Calculated properties

According to r²SCAN+rVV10, Ga3AlSb4 (space group P-43m) has a shear modulus of 34 GPa and a Young's modulus of 85 GPa.
According to DFT (r2SCAN), tetragonal SrCuO2 has a shear modulus of 74 GPa and a Young's modulus of 185 GPa.
At the DFT (r2SCAN) level, Ba(BF4)2 (space group C2/m, monoclinic) shows a shear modulus of 15 GPa and a Young's modulus of 41 GPa.
According to r²SCAN+rVV10, Bi4SnTe7 (space group P-3m1, trigonal) has a shear modulus of 20 GPa and a Young's modulus of 49 GPa.
At the DFT (r2SCAN) level, Mn5Co6Ge (space group Immm, orthorhombic) shows a shear modulus of 121 GPa and a Young's modulus of 305 GPa.
According to DFT (r2SCAN), Mg2Cd2TeSe3 (space group C2, monoclinic) has a shear modulus of 16 GPa and a Young's modulus of 42 GPa.
At the DFT (r2SCAN) level, Zr6ZnO (space group P-1, triclinic) shows a shear modulus of 52 GPa and a Young's modulus of 135 GPa.
According to DFT (r2SCAN), La6Ir2O (space group P21/c, monoclinic) has a shear modulus of 19 GPa and a Young's modulus of 52.1 GPa.
According to DFT (r2SCAN), Sr4CaCl10 (space group Immm, orthorhombic) has a shear modulus of 14 GPa and a Young's modulus of 38 GPa.
According to r²SCAN+U, β-MgMoO4 (space group C2/m) has a shear modulus of 34 GPa and a Young's modulus of 91 GPa.
According to r²SCAN+rVV10, monoclinic Na3YCl6 has a shear modulus of 12 GPa and a Young's modulus of 31 GPa.
At the r²SCAN+rVV10 level, Cs3ScF6 (space group P21/c, monoclinic) (NM calculation) shows a shear modulus of 7.3 GPa and a Young's modulus of 20.5 GPa.